DFT results

With HSE06-D3(BJ)//r²SCAN+rVV10, we obtain for the reaction [C5H7O2]* + Ru(EtCp)2 → EtCp* + [C5H7O2]Ru(EtCp)* (Ru(EtCp)2 = bis(ethylcyclopentadienyl)ruthenium) at a full inhibitor layer of acetylacetone (enol) (bound by Hacac + OH* → C5H7O2* + H2O; 3.1 per nm²), less one molecule per cell, on amorphous Ta₂O₅ surface with an OH density of 4.7 nm⁻² (A = 1.27 nm² per cell) (remark: not checked against measurements; a lower path may exist; from a constrained structure, not a true saddle; one patch of a glass that a learned potential made; the constraint may raise the top; the slab has a lower form) a transition-state energy (relative to the separated reactants) of 3.41 eV and an activation barrier (from the adsorbed state) of 4.62 eV.

With optB88-vdW//r²SCAN+rVV10, we obtain for the reaction [C4H7O]* + Ru(chd)(CO)3 → [C4H7O]Ru(chd)(CO)2* + CO (Ru(chd)(CO)3 = tricarbonyl(1,3-cyclohexadiene)ruthenium) at a full inhibitor layer of butanal (bound by butanal → C4H7O* + ½ H2; 5.6 per nm²), less one molecule per cell, on clean (100)-oriented TiN surface (A = 1.78 nm² per cell) (remark: not checked against measurements) a transition-state energy (relative to the separated reactants) of 1.81 eV, a reaction energy (from the separated reactants to the adsorbed products) of 0.82 eV and a reaction energy (from the separated reactants to the separated products) of 0.97 eV.

Calculations on the reaction Ru(tmm)(CO)3 → Ru(tmm)(CO)2* + CO* (Ru(tmm)(CO)3 = tricarbonyl(trimethylenemethane)ruthenium) at a full inhibitor layer of hexanethiol (bound by HexSH → C6H13S* + ½ H2; 5.7 per nm²) on bare Ru(0001) (1.57 nm² cell) with rev-vdW-DF2//r²SCAN+rVV10 (remark: not checked against measurements; a higher saddle may lie on the way; a spectator ligand has slipped on or left its metal; the inhibitors move aside, over an unknown barrier) yield a transition-state energy (relative to the separated reactants) of 2.45 eV, an activation barrier (from the adsorbed state) of 2.71 eV and a shift of the transition-state energy by the inhibitor (inhibited less uninhibited surface, each at its best site) of 5.79 eV.

With HSE06-D3(BJ)//r²SCAN+rVV10, we obtain for the reaction O-H* + Hf(NMe2)4 → O-Hf(NMe2)3* + HNMe2 (Hf(NMe2)4 = tetrakis(dimethylamido)hafnium) at a full inhibitor layer of benzenethiol (bound by PhSH + OH* → C6H5S* + H2O; 4.2 per nm²), less one molecule per cell, on amorphous HfO₂ surface with an OH density of 6.7 nm⁻² (A = 1.19 nm² per cell) (remark: not checked against measurements; a surface atom is drawn up, over an unknown barrier; from a constrained structure, not a true saddle; one patch of a glass that a learned potential made) a transition-state energy (relative to the separated reactants) of 0.57 eV, an activation barrier (from the adsorbed state) of 1.54 eV and a shift of the transition-state energy by the inhibitor (inhibited less uninhibited surface, each at its best site) of 2.63 eV.

With optB88-vdW//r²SCAN+rVV10, we obtain for the reaction Hf(NO3)4 → HfN4O12* (with its ring open) at a full inhibitor layer of aniline (bound by aniline → C6H6N* + ½ H2; 5.4 per nm²) on bare Cu(111) (1.48 nm² cell) (remark: not checked against measurements; a surface atom is drawn up, over an unknown barrier; an unconfirmed saddle; its electronic state is in doubt) a transition-state energy (relative to the separated reactants) of 0.61 eV and an activation barrier (from the adsorbed state) of 1.28 eV.

Calculations on the reaction O-H* + HfCl4 → O-HfCl3* + HCl at a full inhibitor layer of butylphosphonic acid (bound by BuPO3H2 + OH* → PC4H10O3* + H2O; 5.4 per nm²), less one molecule per cell, on amorphous Al₂O₃ surface with an OH density of 7.2 nm⁻² (A = 1.11 nm² per cell) with HSE06-D3(BJ)//r²SCAN+rVV10 (remark: not checked against measurements; from a constrained structure, not a true saddle; one patch of a glass that a learned potential made; the products lie above the transition state; the reference layer relaxed to a lower form; the slab has a lower form; the top may be a constrained point on the way into the layer) yield a transition-state energy (relative to the separated reactants) of -0.39 eV and a shift of the transition-state energy by the inhibitor (inhibited less uninhibited surface, each at its best site) of 1.49 eV.

With r²SCAN+rVV10, we obtain for the reaction O-H* + Ru(tmm)(CO)3 → O-Ru(CO)3(tmm·H)* (Ru(tmm)(CO)3 = tricarbonyl(trimethylenemethane)ruthenium) at a full inhibitor layer of (tert-butyl)(dimethylamino)dimethylsilane (bound by SiMe2(tBu)(NMe2) + H* → SiC6H15* + C2H7N; 2.1 per nm²), less one molecule per cell, on amorphous SiO₂ surface with an OH density of 4.1 nm⁻² (A = 1.45 nm² per cell) (remark: not checked against measurements; from a constrained structure, not a true saddle; one patch of a glass that a learned potential made; the slab has a lower form) a transition-state energy (relative to the separated reactants) of 0.52 eV, an activation barrier (from the adsorbed state) of 1.18 eV and a shift of the transition-state energy by the inhibitor (inhibited less uninhibited surface, each at its best site) of 0.35 eV.

Calculations on the reaction MoO2(acac)2 → C10H13MoO6* + H* (by C-H scission; MoO2(acac)2 = bis(acetylacetonato)dioxomolybdenum) at a full inhibitor layer of aniline (bound by aniline → C6H6N* + ½ H2; 2.0 per nm²) on bare W(110) (1.48 nm² cell) with r²SCAN+rVV10 (remark: not checked against measurements) yield a transition-state energy (relative to the separated reactants) of -2.81 eV, an activation barrier (from the adsorbed state) of 1.73 eV, a shift of the transition-state energy by the inhibitor (inhibited less uninhibited surface, each at its best site) of 3.49 eV and a reaction energy (from the separated reactants to the adsorbed products) of -4.36 eV.

With rev-vdW-DF2//r²SCAN+rVV10, we obtain for the reaction O-[C6H11]* + MoO2Cl2 → O-MoO2Cl* + [C6H11]Cl at a full inhibitor layer of 3-hexyne (bound by hexyne + H* → C6H11*; 2.7 per nm²), less one molecule per cell, on amorphous MoO₃ with 4.1 OH/nm² (model of the native oxide on Mo) (A = 1.46 nm² per cell) (remark: not checked against measurements; an unconfirmed saddle; one patch of a glass that a learned potential made) a transition-state energy (relative to the separated reactants) of 1.49 eV and an activation barrier (from the adsorbed state) of 2.05 eV.

Calculations on the reaction Si-O + HCl → Si-Cl + H-O of one molecule with one Si-O bond in P2O5-SiO2 glass with an atomic ratio Si:P of 8:1 (model composition Si₃₂P₄O₇₄) (mean from a sample of 3 typical bonds) with PBE0-D3(BJ) on r²SCAN+rVV10 geometries (remark: barely checked against measurements; the glass is a bond-switching model; probably about 0.2 eV too low, to judge by coupled cluster on molecules; at some sites a higher saddle may lie on the way) yield a transition-state energy (relative to the free gas and the empty glass) of 1.79 eV and an activation barrier (from the molecule's lowest state beside the bond) of 2.00 eV.

Calculations on the reaction O-H* + Ti(NMe2)4 → O-Ti(NMe2)3* + HNMe2 (Ti(NMe2)4 = tetrakis(dimethylamido)titanium) at a full inhibitor layer of butanethiol (bound by BuSH + OH* → C4H9S* + H2O; 2.7 per nm²) on amorphous TiO₂ surface with an OH density of 4.1 nm⁻² (A = 1.46 nm² per cell) with rev-vdW-DF2//r²SCAN+rVV10 (remark: not checked against measurements; a lower path may exist; a surface atom is drawn up, over an unknown barrier; from a constrained structure, not a true saddle; one patch of a glass that a learned potential made; the top may be a constrained point on the way into the layer) yield a transition-state energy (relative to the separated reactants) of -0.48 eV.

Calculations on the reaction Ru(tmm)(CO)3 → Ru(tmm)(CO)2* + CO (Ru(tmm)(CO)3 = tricarbonyl(trimethylenemethane)ruthenium) at a full inhibitor layer of HCOOH (bound by HCOOH + NH2* → CHO2* + NH3; 4.3 per nm²) on amorphous Si₃N₄ with surface densities of 4.3 NH₂ and 4.3 NH per nm² (A = 1.16 nm² per cell) with HSE06-D3(BJ)//r²SCAN+rVV10 (remark: not checked against measurements; an unconfirmed saddle; its edge-sharing tetrahedra may be unusually reactive; one patch of a glass that a learned potential made; the slab has a lower form) yield a transition-state energy (relative to the separated reactants) of 1.10 eV, an activation barrier (from the adsorbed state) of 1.75 eV and a shift of the transition-state energy by the inhibitor (inhibited less uninhibited surface, each at its best site) of 0.26 eV.